DFT results

| Crystal | Symmetry | System | Theory | Remark | Surface energy [J/m²] |
|---|---|---|---|---|---|
| Si3P4 | I-42m | (211) slab | r2SCAN meta-GGA | may be polar | 0.9 |